First-principles data

formula  system  method  remark  activation energy for defect diffusion (charge +2, 100–400 °C) [eV]  log10 of the frequency factor D0 for diffusion in cm²/s, charge +2, 100–400 °C
an O vacancy in amorphous InGaZnO4 of low density (4.75 g/cm³)  168-atom sample no. 4  HISS + transition-state theory with r2SCAN prefactors  a learned potential made the glass; not checked against measurements; corrected for the glass's own relaxation  1.55  -1.5